Task: estimate the HSE06 on r2SCAN geometries result for an O atom (bonded to 2 Ga and 1 Zn; 2.78 Å from the defect) at an O vacancy holding one H (charge -1; as H on metal; the missing O was bonded to 1 In, 2 Ga and 1 Zn; nearest metals Ga at 1.8 Å, In at 2.5 Å, Ga at 2.5 Å, Zn at 2.7 Å and Zn at 2.9 Å) in low-density amorphous InGaZnO4 (5.53 g/cm³) (remark: such values missed their lab check; a learned potential made the glass; it may ionize in a larger cell; metals trap two of the electrons, and in HSE06 such forms are almost never as stable as charge +1; includes a lasting rearrangement of the glass).
Answer: ¹⁷O quadrupole coupling constant (C_Q) 5.17 MHz

Task: estimate the HSE06 on r2SCAN geometries result for an O atom (bonded to 1 Ga and 3 Zn; 3.28 Å from the defect) at interstitial H (charge -1; as a hydroxyl; nearest metals Zn at 2.4 Å, Zn at 2.5 Å, Ga at 2.8 Å, Ga at 2.9 Å and Zn at 2.9 Å) in amorphous In-Ga-Zn oxide (In:Ga:Zn = 1:3:6) (remark: such values missed their lab check; a learned potential made the glass; it may ionize in a larger cell; metals trap two of the electrons, and in HSE06 such forms are almost never as stable as charge +1).
Answer: ¹⁷O quadrupole coupling constant (C_Q) 2.62 MHz

Q: What does r2SCAN with semicore states give for an O atom (bonded to 1 In and 3 Zn at 2.00 to 2.17 Å) in amorphous phase of In-Ga-Zn-O with 5:1:6 cation stoichiometry (quenched, defect-free, sample ID 2) (remark: such values missed their lab check; a learned potential made the glass)?
A: The ¹⁷O quadrupole coupling constant (C_Q) is 1.85 MHz.

Task: estimate the LAK on r2SCAN geometries result for an O atom (bonded to 1 Ga and 3 Zn at 1.88 to 2.11 Å) in amorphous gallium zinc oxide with an atomic Ga:Zn ratio of 1:5 (quenched, defect-free, sample ID 1) (remark: such values missed their lab check; a learned potential made the glass; the sign means little, as η is near 1).
Answer: ¹⁷O quadrupole coupling constant (C_Q) -2.74 MHz

Task: estimate the HSE06 on r2SCAN geometries result for an O atom (bonded to 3 In and 1 Zn at 1.94 to 2.24 Å) in amorphous In-Zn oxide (In:Zn = 2:1) (defect-free, quenched sample 2) (remark: such values missed their lab check; a learned potential made the glass).
Answer: ¹⁷O quadrupole coupling constant (C_Q) -1.77 MHz

Q: What does HSE06 on r2SCAN geometries give for an O atom (bonded to 2 Ga and 1 Zn; 3.51 Å from the defect) at interstitial H (charge -1; as H on metal; nearest metals Ga at 1.6 Å, Zn at 2.1 Å, Ga at 2.7 Å, Ga at 3.1 Å and Ga at 3.2 Å) in amorphous phase of In-Ga-Zn-O with 1:2:1 cation stoichiometry (remark: such values missed their lab check; a learned potential made the glass; usually not the lowest form at this charge; includes a lasting rearrangement of the glass)?
A: The ¹⁷O quadrupole coupling constant (C_Q) is 5.98 MHz.

Task: estimate the r²SCAN result for an O atom (bonded to 1 In and 2 Ga; 2.92 Å from the defect) at an O vacancy holding one H (charge -1; as H on metal; the missing O was bonded to 4 Ga; nearest metals Ga at 1.7 Å, Ga at 2.0 Å, Ga at 2.2 Å, Ga at 2.2 Å and Ga at 3.3 Å) in amorphous indium gallium oxide with an atomic In:Ga ratio of 1:2 (remark: such values missed their lab check; a learned potential made the glass; it may ionize in a larger cell; metals trap two of the electrons, and in HSE06 such forms are almost never as stable as charge +1).
Answer: ¹⁷O quadrupole coupling constant (C_Q) 5.29 MHz and η (EFG) 0.45

Task: estimate the HSE06 on r2SCAN geometries result for an O atom (bonded to 2 In, 1 Ga and 1 Zn; 3.28 Å from the defect) at interstitial H (charge -1; as H on metal; nearest metals Zn at 1.7 Å, In at 1.9 Å, Zn at 3.2 Å, Ga at 3.3 Å and Ga at 3.3 Å) in amorphous phase of In-Ga-Zn-O with 1:1:2 cation stoichiometry (remark: such values missed their lab check; a learned potential made the glass; usually not the lowest form at this charge).
Answer: ¹⁷O quadrupole coupling constant (C_Q) -3.35 MHz